First-principles data

| Crystal | Case | Functional | Remark | dNN(Al–N) at q = 0 [Å] | dNN(Al–N) at q = -1 [Å] |
|---|---|---|---|---|---|
| β-trisilicon tetranitride | aluminum interstitial | r2SCAN | the guest may have taken a host atom's site | 1.76 | 1.78 |